At the r2SCAN meta-GGA level, a (10-12)-oriented Ca3SeS2 surface (space group P-3m1, trigonal) (top layer Ca3SeS2, then Ca3SeS2) shows an isotropic surface stress f (tensile positive) of 1.1 N/m.
At the r2SCAN with HSE06 band edges level, a substitutional Al impurity at the Ge site in Mg2GeSiN4 (space group Pmn2_1, orthorhombic) (remark: further charges may be stable) shows a no. of unpaired electrons for defect charge 0 of 1 and a no. of unpaired electrons for defect charge -1 of 0.00.
At the r2SCAN meta-GGA level, a (211)-oriented ScBaO3 surface (space group Pm-3m, cubic) (top layer 2 O, then BaScO) shows an E_vac − EF of 5.9 eV.
According to r2SCAN with HSE06 band edges, a substitutional Ge impurity at the As site in RhSbAs (space group P2_1/c, monoclinic) has a (0/1−) CTL above the VBM of 0.01 eV and a (0/1−) CTL below the CBM of 0.58 eV.
At the r2SCAN with HSE06 band edges level, an O interstitial in tetragonal magnesium orthotitanate (at the defect's most favorable μ limit) (remark: further charges may be stable) shows a formation energy (EF = Eg/2) of 2.76 eV.
At the DD-RSH-CAM level, a substitutional C impurity at the P site in SnNa2K3P3 (space group Cmce, orthorhombic) (8f (0, 0.2, 0.41)) shows a (3+/2+) CTL above the VBM of 0.03 eV, a (3+/2+) CTL below the CBM of 2.23 eV, a (2+/1+) CTL above the VBM of 0.36 eV, a (2+/1+) CTL below the CBM of 1.90 eV, a (1+/0) CTL above the VBM of 0.67 eV and a (1+/0) CTL below the CBM of 1.59 eV.
According to r2SCAN with HSE06 band edges, a substitutional Tm impurity at the Zn site in wurtsalt ZrZnN2 (space group P3m1, trigonal) (remark: further charges may be stable) has a non-4f unpaired-electron count for net charge +1 of 0.00 and a non-4f unpaired-electron count for net charge 0 of 1.
At the r2SCAN+rVV10 with HSE06 band edges level, Mg on In's site in Li2In2SiSe6 (space group Cc) (site 4a at 0.02 0.4 0.31, in the growth that favours it most) shows a formation energy (EF = Eg/2) of 0.36 eV.